Relaxed structures from a DFT study of cyclo[CH2CH2CH2CHCH2CH2CHCH] adsorbed on Al/Cu-terminated θ-CuAl2(101)

They can include metastable forms and reference structures, such as a clean host or a free molecule. Learned potentials proposed many of the starting structures, and made any amorphous part.

A slab (Al48C8Cu24H13), relaxed in rev-vdW-DF2 with the first 30 atoms held:
93
Lattice="12.0884 0 0 -3.0221 11.6434 0 0 0 25" pbc="T T F"
Al 3.979 2.763 6
Al 10.023 2.763 6
Al 0.957 6.644 6
Al 7.001 6.644 6
Al -2.065 10.525 6
Al 3.979 10.525 6
Cu 0 1.254 6.348
Cu 6.044 1.254 6.348
Cu 3.022 5.135 6.348
Cu 9.066 5.135 6.348
Cu 0 9.016 6.348
Cu 6.044 9.016 6.348
Al 0.957 3.626 6.696
Al 7.001 3.626 6.696
Al 3.979 7.507 6.696
Al 10.023 7.507 6.696
Al 0.957 11.388 6.696
Al 7.001 11.388 6.696
Al 2.065 1.235 7.896
Al 8.11 1.235 7.896
Al -0.957 5.116 7.896
Al 5.088 5.116 7.896
Al 2.065 8.997 7.896
Al 8.11 8.997 7.896
Cu 3.022 3.607 8.244
Cu 9.066 3.607 8.244
Cu 0 7.488 8.244
Cu 6.044 7.488 8.244
Cu 3.022 11.369 8.244
Cu 9.066 11.369 8.244
Al 5.07 2.077 8.589
Al 11.11 2.075 8.592
Al 2.064 5.967 8.616
Al 8.068 5.956 8.587
Al -0.975 9.84 8.592
Al 5.077 9.852 8.593
Al 7.015 3.556 9.748
Al 10.028 7.441 9.748
Al 3.997 7.485 9.749
Al 0.965 3.557 9.762
Al 0.964 11.328 9.754
Al 7.019 11.328 9.762
Cu 3.001 2.034 10.144
Cu 9.051 2.032 10.147
Cu -0.019 5.92 10.142
Cu 3.003 9.816 10.13
Cu 9.048 9.797 10.143
Cu 6.003 5.932 10.189
Al 0.954 0.487 10.508
Al 7.028 0.479 10.489
Al 10.058 4.344 10.502
Al 3.985 4.358 10.502
Al 0.949 8.276 10.484
Al 6.987 8.254 10.522
Al 8.112 5.874 11.548
Al 5.051 1.952 11.621
Al 1.993 5.894 11.648
Al 11.079 1.982 11.659
Al 5.013 9.738 11.684
Al -1.01 9.759 11.654
Cu 3.035 0.42 12.034
Cu 9.095 0.394 12.037
Cu 6.108 4.248 12.007
Cu 0.024 4.299 12.037
Cu 2.994 8.212 12.002
Cu 9.095 8.181 12.028
Al 1.644 2.493 12.346
Al -1.347 6.395 12.343
Al 4.618 6.427 12.305
Al 1.66 10.289 12.348
Al 7.705 10.256 12.344
Al 7.719 2.444 12.366
H 5.814 4.709 13.977
H 6.54 7.434 14.042
C 5.229 5.659 14.084
H 3.414 4.506 14.314
H 7.987 5.479 14.628
C 6.187 6.671 14.765
C 3.974 5.272 14.883
H 3.295 6.141 14.972
C 7.451 6.067 15.399
H 5.619 7.244 15.522
H 8.128 6.897 15.667
H 4.926 2.618 16.074
H 7.28 2.995 16.282
C 5.283 3.633 16.281
C 4.26 4.725 16.304
C 6.601 3.848 16.391
C 7.242 5.188 16.648
H 3.31 4.366 16.733
H 4.603 5.557 16.94
H 8.228 5.023 17.112
H 6.649 5.761 17.382

A slab (Al48C8Cu24H13), relaxed in rev-vdW-DF2 with the first 30 atoms held:
93
Lattice="12.0884 0 0 -3.0221 11.6434 0 0 0 25" pbc="T T F"
Al 3.979 2.763 6
Al 10.023 2.763 6
Al 0.957 6.644 6
Al 7.001 6.644 6
Al -2.065 10.525 6
Al 3.979 10.525 6
Cu 0 1.254 6.348
Cu 6.044 1.254 6.348
Cu 3.022 5.135 6.348
Cu 9.066 5.135 6.348
Cu 0 9.016 6.348
Cu 6.044 9.016 6.348
Al 0.957 3.626 6.696
Al 7.001 3.626 6.696
Al 3.979 7.507 6.696
Al 10.023 7.507 6.696
Al 0.957 11.388 6.696
Al 7.001 11.388 6.696
Al 2.065 1.235 7.896
Al 8.11 1.235 7.896
Al -0.957 5.116 7.896
Al 5.088 5.116 7.896
Al 2.065 8.997 7.896
Al 8.11 8.997 7.896
Cu 3.022 3.607 8.244
Cu 9.066 3.607 8.244
Cu 0 7.488 8.244
Cu 6.044 7.488 8.244
Cu 3.022 11.369 8.244
Cu 9.066 11.369 8.244
Al 5.071 2.078 8.589
Al 11.111 2.075 8.592
Al 2.066 5.968 8.616
Al 8.069 5.957 8.586
Al -0.974 9.841 8.591
Al 5.077 9.852 8.592
Al 7.016 3.556 9.749
Al 10.029 7.441 9.747
Al 0.966 3.557 9.761
Al 3.998 7.486 9.751
Al 0.964 11.328 9.754
Al 7.018 11.328 9.762
Cu 3.002 2.034 10.144
Cu 9.052 2.032 10.146
Cu -0.017 5.919 10.141
Cu 3.003 9.816 10.131
Cu 9.049 9.798 10.142
Cu 6.004 5.932 10.188
Al 0.955 0.487 10.507
Al 7.028 0.481 10.49
Al 10.06 4.343 10.501
Al 3.987 4.357 10.501
Al 0.95 8.275 10.484
Al 6.987 8.255 10.522
Al 8.115 5.876 11.543
Al 5.052 1.954 11.623
Al 11.079 1.981 11.659
Al 1.991 5.892 11.652
Al 5.014 9.74 11.682
Al -1.008 9.759 11.653
Cu 3.037 0.421 12.034
Cu 9.096 0.395 12.037
Cu 0.023 4.298 12.037
Cu 6.114 4.251 12.008
Cu 2.996 8.211 12.002
Cu 9.097 8.182 12.027
Al 1.646 2.494 12.347
Al -1.346 6.396 12.341
Al 4.61 6.416 12.304
Al 1.661 10.289 12.347
Al 7.707 10.257 12.342
Al 7.72 2.443 12.367
H 5.897 4.76 13.977
H 6.467 7.521 14.009
C 5.258 5.675 14.081
H 3.515 4.421 14.336
H 8.029 5.662 14.609
C 6.163 6.748 14.743
C 4.033 5.224 14.893
H 3.307 6.053 14.981
C 7.463 6.228 15.375
H 5.567 7.297 15.496
H 8.093 7.1 15.626
H 5.158 2.644 16.101
H 7.486 3.167 16.294
C 5.453 3.681 16.297
C 4.364 4.709 16.317
C 6.756 3.977 16.399
C 7.316 5.356 16.638
H 3.442 4.295 16.756
H 4.659 5.566 16.943
H 8.312 5.258 17.099
H 6.692 5.902 17.367

A slab (Al48C8Cu24H13), relaxed in rev-vdW-DF2 with the first 30 atoms held:
93
Lattice="12.0884 0 0 -3.0221 11.6434 0 0 0 25" pbc="T T F"
Al 3.979 2.763 6
Al 10.023 2.763 6
Al 0.957 6.644 6
Al 7.001 6.644 6
Al -2.065 10.525 6
Al 3.979 10.525 6
Cu 0 1.254 6.348
Cu 6.044 1.254 6.348
Cu 3.022 5.135 6.348
Cu 9.066 5.135 6.348
Cu 0 9.016 6.348
Cu 6.044 9.016 6.348
Al 0.957 3.626 6.696
Al 7.001 3.626 6.696
Al 3.979 7.507 6.696
Al 10.023 7.507 6.696
Al 0.957 11.388 6.696
Al 7.001 11.388 6.696
Al 2.065 1.235 7.896
Al 8.11 1.235 7.896
Al -0.957 5.116 7.896
Al 5.088 5.116 7.896
Al 2.065 8.997 7.896
Al 8.11 8.997 7.896
Cu 3.022 3.607 8.244
Cu 9.066 3.607 8.244
Cu 0 7.488 8.244
Cu 6.044 7.488 8.244
Cu 3.022 11.369 8.244
Cu 9.066 11.369 8.244
Al 5.077 2.09 8.592
Al 11.113 2.077 8.591
Al 2.045 5.956 8.587
Al 8.09 5.956 8.592
Al -0.955 9.85 8.62
Al 5.048 9.839 8.585
Al 3.996 7.433 9.735
Al 0.96 3.567 9.752
Al 7.019 3.566 9.762
Al 10.032 7.439 9.763
Al 7.008 11.321 9.751
Al 0.978 11.369 9.755
Cu 9.047 2.034 10.143
Cu 3 2.056 10.129
Cu -0.021 5.917 10.145
Cu 6.032 5.912 10.145
Cu 9.05 9.801 10.144
Cu 2.982 9.814 10.188
Al 0.944 0.516 10.483
Al 6.987 0.491 10.522
Al 4.005 4.364 10.489
Al 10.02 4.37 10.507
Al 0.962 8.24 10.503
Al 7.039 8.223 10.5
Al 5.093 9.752 11.545
Al 2.03 5.832 11.625
Al 5.013 1.98 11.677
Al 11.078 2.001 11.654
Al 8.057 5.862 11.661
Al -1.036 9.776 11.665
Cu 9.098 0.418 12.03
Cu 2.985 0.455 11.998
Cu 0.012 4.305 12.035
Cu 6.072 4.277 12.037
Cu 3.094 8.12 11.981
Cu 9.089 8.178 12.04
Al 1.66 2.534 12.345
Al 7.706 2.497 12.341
Al -1.375 6.378 12.349
Al 1.577 10.301 12.303
Al 7.712 10.268 12.348
Al 4.704 6.329 12.364
H 3.031 8.819 13.933
H 3.821 11.166 13.948
C 2.286 9.643 14.087
H 0.615 8.305 14.339
C 3.081 10.808 14.69
H 5.428 0.021 14.88
C 1.158 9.056 14.946
H 0.417 9.843 15.179
H 2.581 6.711 15.268
H 5.717 9.315 15.794
H 4.924 7.147 15.869
C 4.636 9.2 15.93
C 4.171 7.941 15.96
C 3.851 10.483 16
C 2.774 7.397 16.119
H 4.541 11.319 16.197
C 1.588 8.36 16.257
H 0.722 7.778 16.613
H 3.144 10.469 16.839
H 2.787 6.731 17.002
H 1.79 9.096 17.047

A slab (Al48C8Cu24H13), relaxed in rev-vdW-DF2 with the first 30 atoms held:
93
Lattice="12.0884 0 0 -3.0221 11.6434 0 0 0 25" pbc="T T F"
Al 3.979 2.763 6
Al 10.023 2.763 6
Al 0.957 6.644 6
Al 7.001 6.644 6
Al -2.065 10.525 6
Al 3.979 10.525 6
Cu 0 1.254 6.348
Cu 6.044 1.254 6.348
Cu 3.022 5.135 6.348
Cu 9.066 5.135 6.348
Cu 0 9.016 6.348
Cu 6.044 9.016 6.348
Al 0.957 3.626 6.696
Al 7.001 3.626 6.696
Al 3.979 7.507 6.696
Al 10.023 7.507 6.696
Al 0.957 11.388 6.696
Al 7.001 11.388 6.696
Al 2.065 1.235 7.896
Al 8.11 1.235 7.896
Al -0.957 5.116 7.896
Al 5.088 5.116 7.896
Al 2.065 8.997 7.896
Al 8.11 8.997 7.896
Cu 3.022 3.607 8.244
Cu 9.066 3.607 8.244
Cu 0 7.488 8.244
Cu 6.044 7.488 8.244
Cu 3.022 11.369 8.244
Cu 9.066 11.369 8.244
Al 5.068 2.084 8.584
Al 11.104 2.075 8.585
Al 2.035 5.952 8.579
Al 8.087 5.958 8.587
Al 5.046 9.836 8.59
Al -0.943 9.856 8.634
Al 0.944 3.575 9.737
Al 4 7.423 9.708
Al 7.017 3.564 9.756
Al 10.028 7.442 9.752
Al 7.005 11.323 9.751
Al 0.996 11.363 9.785
Cu 9.043 2.035 10.144
Cu 2.986 2.063 10.122
Cu -0.024 5.926 10.146
Cu 6.034 5.911 10.141
Cu 9.048 9.805 10.142
Cu 2.981 9.815 10.212
Al 0.915 0.529 10.483
Al 7 0.488 10.51
Al 3.997 4.373 10.482
Al 10.01 4.373 10.501
Al 7.032 8.229 10.495
Al 0.957 8.252 10.541
Al 5.029 2.004 11.609
Al 2.018 5.818 11.628
Al 5.082 9.742 11.565
Al -1.008 9.788 11.635
Al 11.064 2.01 11.663
Al 8.051 5.87 11.657
Cu 3.082 8.092 11.936
Cu 9.088 0.415 12.033
Cu 2.967 0.461 11.967
Cu -0.012 4.311 12.03
Cu 6.075 4.281 12.029
Cu 9.091 8.189 12.029
Al 7.703 2.495 12.342
Al 1.654 2.571 12.311
Al 4.692 6.324 12.349
Al -1.397 6.374 12.332
Al 7.706 10.269 12.34
Al 1.642 10.348 12.417
H 3.466 11.144 13.793
H 3.534 8.726 14.172
C 2.554 10.662 14.21
H 2.931 0.269 14.333
H 0.618 7.528 14.352
H -1.22 9.054 14.542
H 5.203 1.063 14.783
C 3.063 9.399 14.919
C 0.722 8.404 15.006
C 4.923 0.057 15.146
C -0.303 9.266 15.106
C 3.397 0.085 15.324
H 3.878 9.679 15.615
C 2.022 8.588 15.723
H 3.148 0.972 15.933
H 2.464 7.61 15.973
C -0.307 10.505 15.96
H 2.371 11.61 16.147
H -1.351 10.777 16.183
H 1.842 9.107 16.678
H 0.174 10.299 16.934

A slab (Al48C8Cu24H13), relaxed in rev-vdW-DF2 with the first 30 atoms held:
93
Lattice="12.0884 0 0 -3.0221 11.6434 0 0 0 25" pbc="T T F"
Al 3.979 2.763 6
Al 10.023 2.763 6
Al 0.957 6.644 6
Al 7.001 6.644 6
Al -2.065 10.525 6
Al 3.979 10.525 6
Cu 0 1.254 6.348
Cu 6.044 1.254 6.348
Cu 3.022 5.135 6.348
Cu 9.066 5.135 6.348
Cu 0 9.016 6.348
Cu 6.044 9.016 6.348
Al 0.957 3.626 6.696
Al 7.001 3.626 6.696
Al 3.979 7.507 6.696
Al 10.023 7.507 6.696
Al 0.957 11.388 6.696
Al 7.001 11.388 6.696
Al 2.065 1.235 7.896
Al 8.11 1.235 7.896
Al -0.957 5.116 7.896
Al 5.088 5.116 7.896
Al 2.065 8.997 7.896
Al 8.11 8.997 7.896
Cu 3.022 3.607 8.244
Cu 9.066 3.607 8.244
Cu 0 7.488 8.244
Cu 6.044 7.488 8.244
Cu 3.022 11.369 8.244
Cu 9.066 11.369 8.244
Al 5.064 2.077 8.589
Al 11.099 2.068 8.577
Al 2.024 5.954 8.595
Al 8.12 5.972 8.631
Al -0.972 9.847 8.588
Al 5.062 9.837 8.589
Al 0.976 3.54 9.699
Al 6.994 11.334 9.747
Al 7.005 3.56 9.754
Al 3.983 7.44 9.754
Al 10.059 7.479 9.781
Al 0.974 11.327 9.76
Cu 3.012 2.032 10.145
Cu 9.042 2.043 10.147
Cu 6.028 5.923 10.145
Cu 2.998 9.796 10.145
Cu 9.034 9.826 10.117
Cu -0.043 5.933 10.205
Al 0.982 0.488 10.484
Al 6.991 0.49 10.505
Al 4.002 4.355 10.496
Al 10.021 4.37 10.531
Al 0.951 8.245 10.52
Al 6.967 8.29 10.482
Al 11.09 1.935 11.616
Al 2.047 5.856 11.592
Al -1.02 9.762 11.618
Al 5.032 1.99 11.658
Al 8.048 5.905 11.658
Al 5.022 9.767 11.663
Cu 0.065 4.211 11.925
Cu 3.052 0.402 12.033
Cu 9.063 0.425 12.032
Cu 6.063 4.304 12.029
Cu 3.041 8.176 12.034
Cu 9.017 8.227 11.962
Al 7.683 2.5 12.338
Al 4.68 6.386 12.343
Al 1.654 10.254 12.345
Al 7.704 10.316 12.332
Al 1.679 2.46 12.351
Al -1.416 6.437 12.404
H 10.248 4.005 13.981
H 0.396 6.899 13.951
C -0.621 6.584 14.275
H -1.393 8.62 14.418
H 0.447 4.76 14.655
H 7.464 5.205 14.671
H 7.847 7.565 14.799
C 10.517 4.215 15.037
C -0.448 5.268 15.059
C -1.156 7.776 15.094
C 8.342 5.565 15.22
C 8.551 6.888 15.297
H 10.941 3.272 15.426
H -0.338 8.139 15.747
C 9.229 4.513 15.828
H 8.659 3.574 15.912
C 9.717 7.506 16.002
H -0.203 5.503 16.114
H 9.417 8.463 16.459
H 10.038 6.85 16.828
H 9.511 4.796 16.859
